Simulation summary

According to the Boltzmann equation for a metal (r2SCAN, scaled by Ziman's formula, with PBEsol's spin-orbit correction), Hf2SiAs3 (space group P-4m2) has a phonon-limited resistivity at 77 K by Ziman's formula in r2SCAN, with any correction for spin-orbit coupling of 5.08 μΩ cm. According to r2SCANh, SiTeS (space group C2/m) has a computed band gap of 2.23 eV. At the G0W0 from r2SCAN level, KNa2Sb (space group Fm-3m) (start: r²SCAN) shows a least direct gap by G0W0 from r2SCAN of 2.03 eV and an excess of the least direct gap over the band gap by G0W0 from r2SCAN of 0.00 eV. Measurements on KNa2Sb (Fm-3m) find a band gap of 1.0 eV. According to DFT-r2SCAN, MnFeGa (space group P4/mmm) has a density of 7.52 g/cm³, an energy above competing phases of 130 meV/atom, a cohesive energy of 3.62 eV/atom and a states at Fermi level of 0.54 per eV per atom. According to DFT-r2SCAN, Ca3ZnO (space group Cmcm) has a largest atomic moment of 0.12 μB, a magnetisation of 0.00 T and a size of the spin polarisation at Fermi level of 25 %. According to r2SCAN, with independent particles, GdThAs2 (space group R-3m) has a film's extinction coefficient k at 365 nm of 1.74 and a film's refractive index n at 365 nm of 3.17. According to DFT-r2SCAN, a (100) slab of LiSc4Ge4 (space group Pnma) has a work function of 3.94 eV. According to PBEsol, from the optical spectrum, La2ON (space group R-3m) (wavelength: 633, thickness: 10) has a plasma energy of the free electrons of 5.28 eV. According to G0W0 with spin-orbit coupling, ScGa3N4 (space group Cm) has a computed band gap of 3.50 eV. According to derived from Berry phases for the Born charges (r2SCAN+U), wolframite-type MnMoO4 (space group P2/c) has a largest principal Born charge of Mo of 7.59 e. At the DFT-PBEsol level, Y3Zr2N4 (space group P-3m1) shows a net moment of 0.00 μB per atom. At the r2SCAN+rVV10 level, AgCd2AlTe4 (space group I-42m) shows a density of 5.58 g/cm³, an energy above competing phases of 1 meV/atom and a cohesive energy of 2.91 eV/atom. According to r2SCAN0, Ba2Sn3O8 (space group P21/m) has a static permittivity of 9.9. At the DFT-r2SCAN level, PaSc2Fe (space group Pnma) shows an energy of formation of -0.07 eV per atom. According to DFT-HSE06, thortveitite-type Ca2As2O7 (space group C2/m) has a computed least direct gap of 5.69 eV and a computed band gap with spin-orbit coupling of 5.69 eV. According to r2SCAN with the gap of HSE06, with independent particles, BaLaCuO2(BO3) (space group P4bm) (gap: HSE06, wavelength: 274, period: 76, width: 23, height: 113) has a film's refractive index n at 274 nm of 1.62 and a film's extinction coefficient k at 274 nm of 0.44. At the DFT-r2SCAN level, ErMn6Sn6 (space group P6/mmm) shows an energy of formation of -0.18 eV per atom. At the G0W0 from r2SCAN level, Ti4V3 (space group P21/m) shows a lifetime of electrons at 2 eV by G0W0 of 4.6 fs, an inelastic mean free path of electrons at 2 eV by G0W0 of 0.5 nm, an inelastic mean free path of electrons at 5 eV by G0W0 of 0.4 nm, a lifetime of holes at 2 eV by G0W0 of 2.8 fs and an inelastic mean free path of holes at 2 eV by G0W0 of 0.5 nm. At the DFT-r2SCAN level, a (201) slab of Zr3N4 (space group Pnma) (remark: may be polar) shows a surface energy of 1.92 J/m². At the DD-RSH-CAM with spin-orbit coupling level, Mg2ZnSeS2 (space group Cmc21) shows a computed band gap of 4.62 eV. According to DFT-PBEsol, the (10-10) surface of Mg5Rh2 (space group P63/mmc) has a work function of 3.68 eV. According to DFT-r2SCAN, V2B3 (space group Cmcm) has a net moment of 0.00 μB per atom. At the Boltzmann equation in r2SCAN level, CaMg3(CO3)4 (space group R-3) (temperature: 300) shows a mean lattice thermal conductivity at 300 K by the Boltzmann equation in r2SCAN of 6.94 W/(m K), a lattice thermal conductivity in its worst direction at 300 K by the Boltzmann equation in r2SCAN of 6.15 W/(m K), a ratio of the best direction's lattice thermal conductivity to the worst's at 300 K by the Boltzmann equation in r2SCAN of 1.19, a mean width of the phonons, as a share of their frequency, in r2SCAN at 300 K of 1.5 % and a share of the lattice thermal conductivity that is tunnelling between modes in r2SCAN at 300 K of 8.09 %. At the DFT-r2SCAN level, Zn2GeSiN4 (space group Pmn21) shows a lattice thermal conductivity along a at 300 K by the Boltzmann equation in r2SCAN of 61.60 W/(m K), a lattice thermal conductivity along b at 300 K by the Boltzmann equation in r2SCAN of 50.30 W/(m K), a lattice thermal conductivity along c at 300 K by the Boltzmann equation in r2SCAN of 63.62 W/(m K), a free path beyond which half of the heat is carried at 300 K by the Boltzmann equation in r2SCAN of 536.6 nm, a mean lattice thermal conductivity with one isotope of each element at 300 K by the Boltzmann equation in r2SCAN of 63.27 W/(m K) and a share of the heat-carrying phonons' scattering that is by four-phonon collisions at 300 K by the Boltzmann equation in r2SCAN of 3.3 %. At the r2SCAN+U level, PdCr2O6 (space group Pnnm) shows a net moment of 0.00 μB per atom. At the rev-vdW-DF2 level, nitratine (NaNO3) (space group R-3c) shows a net moment of 0.00 μB per atom. At the r2SCAN+rVV10 level, RbLi2BO3 (space group Pnma) shows a density of 3.16 g/cm³, an energy above competing phases of -16 meV/atom and a cohesive energy of 5.06 eV/atom. At the AMSET without the carriers' screening of phonons (r2SCAN's bands fitted to HSE06's, with spin-orbit coupling) level, CuCdAlTe3 (space group C2221) (temperature: 600, bands: hse06, carriers: electrons, doping: 19) shows a mobility of electrons at 600 K by AMSET of 264 cm²/(V s), a mobility of electrons at 600 K by AMSET along the second-best axis of 268 cm²/(V s), a share of polar phonons in the pure crystal's scattering of electrons at 600 K of 94 %, a rate at which polar phonons scatter electrons in the pure crystal at 600 K of 41.7 per ps, a mobility with 10¹⁹ electrons per cm³ at 600 K by AMSET of 173 cm²/(V s) and a conductivity with 10¹⁹ electrons per cm³ at 600 K by AMSET of 277 S/cm. At the DFT-HSE06 level, CaBe2Te3 (space group Cc) shows a volume of 26.5 Å³ per atom. According to DFT-r2SCAN, Cu2MgGeTe4 (space group I-42m) has a lattice thermal conductivity along a at 300 K by the Boltzmann equation in r2SCAN of 6.81 W/(m K), a lattice thermal conductivity along b at 300 K by the Boltzmann equation in r2SCAN of 6.81 W/(m K), a lattice thermal conductivity along c at 300 K by the Boltzmann equation in r2SCAN of 5.51 W/(m K), a free path beyond which half of the heat is carried at 300 K by the Boltzmann equation in r2SCAN of 109.6 nm, a mean lattice thermal conductivity with one isotope of each element at 300 K by the Boltzmann equation in r2SCAN of 6.51 W/(m K) and a share of the heat-carrying phonons' scattering that is by four-phonon collisions at 300 K by the Boltzmann equation in r2SCAN of 17.3 %. According to r2SCAN, on the structure from HSE06, ZnAl2GeN4 (space group I-42m) has an electronic permittivity in r2SCAN of 4.85. At the r2SCAN+rVV10 level, Li2Ca3Zn2P4 (space group P-3m1) shows a shear modulus of 48 GPa and a Young's modulus of 116 GPa.